Calculated properties

Crystal	Space group	System	Theory	Remark	Result
ScPdGa4	P21/m	Cd substituting for Ga (10-fold site), 1 in 16	DFT (PBEsol)	-	density of states within about 0.4 eV of the Fermi level 0.326 states/eV per atom
Co2PtNi	P4/mmm	-	DFT (PBEsol)	-	density of states within about 0.4 eV of the Fermi level 1.160 states/eV per atom; spin polarisation near the Fermi level -58.69 %; largest spin moment on one atom 1.776 μB
Sr-Rh-Ga compound Sr₆RhGa₂	#157	V_Sr× defect (12-fold site), cell size N_atoms = 27	HSE12s	-	density of states within about 0.4 eV of the Fermi level 0.574 states/eV per atom
Sc4Pd2CuGa	R-3m	Ge substituting for Ga, 1 in 4	hybrid DFT (HSE06)	-	density of states within about 0.4 eV of the Fermi level 0.493 states/eV per atom
Zr-Pt-Ag compound Zr₄PtAg	#123	Ni_Pt defect, 1 of 4 replaced	hybrid DFT (HSE06)	-	density of states within about 0.4 eV of the Fermi level 0.467 states/eV per atom
W-Pd compound WPd₃	#139	Li_Pd defect (site 2 of 2), doped with 16.7% lithium	DFT-LDA	-	density of states within about 0.4 eV of the Fermi level 0.713 states/eV per atom
Ca-Mg-Al compound Ca₂MgAl₃	#166	Sn_Al defect, 1 of 24 replaced	r2SCAN+D3(BJ)-ATM	-	density of states within about 0.4 eV of the Fermi level 0.489 states/eV per atom
tantalum molybdenum gallium carbide Ta₃MoGa₂C₂	#156	Pb_Ga defect (next to 6 Ga and 6 Ta), 1 of 8 replaced	DFT (PBEsol)	-	density of states within about 0.4 eV of the Fermi level 0.428 states/eV per atom
WAlO4	Cmmm	Na substituting for W, 1 in 4	DFT (PBEsol)	-	density of states within about 0.4 eV of the Fermi level 0.159 states/eV per atom
yttrium scandium selenide YScSe₂	#123	Te_Se defect (next to 2 Sc and 4 Y), 1 of 16 replaced	r2SCAN+SOC	-	density of states within about 0.4 eV of the Fermi level 0.605 states/eV per atom
zirconium rhodium platinum silicide Zr₂RhPt₃Si₄	#115	-	vdW-DF	-	density of states within about 0.4 eV of the Fermi level 0.284 states/eV per atom
B3N2As	P3m1	neutral As vacancy (site 1 of 2), 48-atom cell	HSEsol	-	density of states within about 0.4 eV of the Fermi level 0.048 states/eV per atom
WVS₂Se₂	#1	As_S defect (site 4 of 4), 1 of 8 replaced	HSE06+D3(BJ)	doubtful: the cell isn't fully relaxed	density of states within about 0.4 eV of the Fermi level 0.287 states/eV per atom
Ti2InN	P63/mmc	Ca substituting for In, 1 in 8	r2SCAN+SOC	-	density of states within about 0.4 eV of the Fermi level 0.547 states/eV per atom
Cr₅B₂Ge	#140	V_B× defect, cell size N_atoms = 32	DFT-LDA	-	density of states within about 0.4 eV of the Fermi level 1.039 states/eV per atom
Zr-Co-Pd compound Zr₄CoPd	#124	Zr_Pd× defect, cell size N_atoms = 24	DFT (PBEsol)	-	density of states within about 0.4 eV of the Fermi level 1.197 states/eV per atom
PtZn2Al	P63/mmc	neutral Al vacancy, 32-atom cell	MN12-L	-	density of states within about 0.4 eV of the Fermi level 0.262 states/eV per atom
Rh-Pt-Au compound Rh₂Pt₉Au	#123	Co_Rh defect, 1 of 4 replaced	DFT (r2SCAN)	-	density of states within about 0.4 eV of the Fermi level 1.308 states/eV per atom; spin polarisation near the Fermi level -3.79 %; net spin moment of the cell 6.336 μB; largest spin moment on one atom 2.340 μB
Au-Cu-Ga compound Au₅Cu₄Ga₂	#12	-	r2SCAN+D4+SOC	-	density of states within about 0.4 eV of the Fermi level 0.277 states/eV per atom
Sc2CoSi2	C2/m	neutral Sc vacancy (6-fold site), 30-atom cell	hybrid DFT (HSE06)	-	density of states within about 0.4 eV of the Fermi level 0.403 states/eV per atom
palladium zinc selenide Pd₈Zn₂Se	#123	Br_Se defect, 1 of 4 replaced	hybrid DFT (HSE06)	-	density of states within about 0.4 eV of the Fermi level 0.434 states/eV per atom
plutonium ruthenium osmium boride Pu₂RuOsB₈	#38	-	PBEsol+SOC	not the ground state	density of states within about 0.4 eV of the Fermi level 0.811 states/eV per atom; largest spin moment on one atom 3.902 μB; largest orbital moment on one atom, in size 2.050 μB
zirconium iron silicide ZrFe₁₀Si₂	#12	Sn_Si defect, 1 of 4 replaced	DFT (r2SCAN)	-	density of states within about 0.4 eV of the Fermi level 0.552 states/eV per atom; spin polarisation near the Fermi level -23.58 %; net spin moment of the cell 47.9 μB; largest spin moment on one atom 2.899 μB
Ba-Mg-Zn compound Ba₃Mg₂Zn	#123	Ga_Zn defect, 1 of 4 replaced	r2SCAN+D3(BJ)-ATM	-	density of states within about 0.4 eV of the Fermi level 0.844 states/eV per atom
Sc3Hf2N4	C2/m	-	r2SCAN+rVV10+SOC	-	density of states within about 0.4 eV of the Fermi level 0.297 states/eV per atom
Mo5Ag2	I4/mmm	Cu substituting for Ag, 1 in 10	hybrid DFT (HSE06)	doubtful: the cells may differ in a second way, such as a distortion that only some of them made, so their differences needn't come from the stated change	density of states within about 0.4 eV of the Fermi level 0.484 states/eV per atom
Fe-Pd-Ag compound Fe₂Pd₈Ag	#12	-	PBEsol+SOC	-	density of states within about 0.4 eV of the Fermi level 0.879 states/eV per atom; largest spin moment on one atom 3.187 μB; largest orbital moment on one atom, in size 0.055 μB
ordered Ta₀.₅Nb₀.₅C	#166	V_C× defect (next to 6 Nb), cell size N_atoms = 32	DFT (r2SCAN)	-	density of states within about 0.4 eV of the Fermi level 0.339 states/eV per atom
Ir2CoNi	I4/mmm	-	DFT (r2SCAN)	-	density of states within about 0.4 eV of the Fermi level 1.011 states/eV per atom; spin polarisation near the Fermi level 9.18 %; largest spin moment on one atom 2.156 μB
Mo-Rh-Pt compound Mo₂RhPt	#123	-	DFT (r2SCAN)	-	density of states within about 0.4 eV of the Fermi level 0.684 states/eV per atom
Ag₆SbAsO₈	#195	-	LAK	-	density of states within about 0.4 eV of the Fermi level 0.302 states/eV per atom
Ba4LaO5	I4	-	r2SCAN+SOC	-	density of states within about 0.4 eV of the Fermi level 0.215 states/eV per atom